Q: What does SCAN give for a (11-20)-oriented surface of CuPt-ordered InGaAs₂ (space group R3m) (6.2 Å film) (remark: doubtful: it includes the strain energy of another functional's geometry)?
A: The surface energy is 0.63 J/m2.

Q: What does DFT (r2SCAN) give for a (110)-oriented surface of Fe₅Co₄Ni (space group P4/mmm) (4.0 Å film)?
A: The work function is 4.79 eV.

Task: estimate the DFT (PBE) result for Ta substituting for Mo (site 4 of 4) in Mo4IrPt3 (space group Pmm2) (25% Ta) (remark: doubtful: the average over energy may be far from the value at the Fermi level itself, and can even change the other way).
Answer: average DOS within approximately ±0.4 eV of the Fermi level 0.641 states/eV per atom

Q: What does DFT (PBEsol) give for a (110)-oriented surface of Fe₂RuPb (space group Fm-3m) (8.7 Å film)?
A: The average nearest-neighbor distance is 2.513 Å, the vertical distance between the film's topmost and bottommost nuclei is 7.905 Å and the closest atom–atom distance is 2.399 Å.

Task: estimate the HSE03 result for neutral O at an interstitial site (Oᵢ) in β-Si₃N₄ (28-atom cell).
Answer: computed largest Eg near the Fermi energy 5.008 eV and computed E_gap (HOMO-LUMO) 5.008 eV
Experiment gives undoped Si3N4 (amorphous) a band gap of 5.0 eV (approximate value).

Q: What does HSE06@PBE give for LiC (space group Immm)?
A: The computed band-gap energy is 4.68 eV.

Task: estimate the DFT (PBE) result for Co₂NiRuSi₈ (space group P4/mmm).
Answer: E_form -0.40 eV/atom

Task: estimate the DFT (r2SCAN) result for Ti incorporated on the Sc sublattice (Ti_Sc) in MgSc₂S₄ (space group I4₁/amd) (1 in 8).
Answer: lattice constant a 7.518 Å, length of lattice vector c 10.62 Å, avg. dopant–NN distance (6 neighbors) 2.519 Å and per-atom volume change ΔV/V0 -1.021 %

Q: What does PBE+D3(BJ) give for a free-standing 2D crystal of HfZrS₄ (space group P2/m) (1 layer)?
A: The cleavage energy is 0.40 J/m2.

Q: What does DFT (PBEsol) give for Au₂Ag₃Pd₃In₂ (space group Pm) (remark: doubtful: the cell and its end members may not have kept one structure)?
A: The E_mix (ref. AuAg₃In and AuPd₃In, both R3m) is -24.82 meV atom⁻¹.

Q: What does DFT-LDA give for Ca substituting for La in KLaTi2O6 (space group Amm2) (1 in 4)?
A: The computed largest Eg near the Fermi energy is 1.887 eV and the computed E_gap (HOMO-LUMO) is 0.000 eV.

Q: What does MACE-MPA-0+D3(BJ) (machine-learned potential) give for Ge incorporated on the N sublattice (Ge_N) in Ca₂NCl (space group R-3m) (1 in 7)?
A: The energy of substitution is 3.41 eV.